First-principles data

ωB97X-D3(BJ) run on the gas-phase silylation Ti(N(CH3)2)4 + Si2H6 → Ti(N(CH3)2)3(SiH3) + SiH3N(CH3)2 finished: molar activation entropy from infinitely separated reactants along the singlet reaction path at 1 bar and 298 K = -229.7 J/(mol K), zero-point energy of the singlet transition state relative to the separated reactants = 19.1 kJ/mol
RPBE//r2SCAN+rVV10 run on GaF3(01-12) at its fivefold site, reaction Ga(hfac)2* + F* + Hhfac(g) → Ga(hfac)3* + HF(g) at a top Ga atom (originally bonded to 5 F), 2.01 nm² cell (remark: not checked against measurements; a state may be metastable; crowded by its periodic images) finished: ΔE_uptake of the ligand = 1.49 eV
transition-state theory on r2SCAN+rVV10 run on bare cobalt(0001), reaction Hf(NMe2)4 → C8H23HfN4* + H* (by C-H scission; Hf(NMe2)4 = tetrakis(dimethylamido)hafnium) at a full inhibitor layer of acetylacetone (enol) (bound by Hacac → C5H7O2* + ½ H2; 2.7 per nm²), less one molecule per cell,, 1.47 nm² cell, gas at 10 Pa (remark: not checked against measurements; assumes that the H is carried off; with estimated vibrations) finished: log10(net TOF / s⁻¹) at 150 °C, without competing reactions = -3.9, log10(net TOF / s⁻¹) at 250 °C, without competing reactions = -4.2, log10(net TOF / s⁻¹) at 350 °C, without competing reactions = -4.3
rev-vdW-DF2 run on single sulfur atom substituted into the rhodium lattice 4.3 Å beneath the (111) face finished: vertical offset of S above the highest atoms of the clean substrate = -4.33 Å, S offset from the lattice site = 0.54 Å, distance from the sulfur atom to its nearest rhodium neighbor = 2.27 Å, net charge on sulfur (Bader partitioning) = -0.25 e, max. host atom displacement = 0.12 Å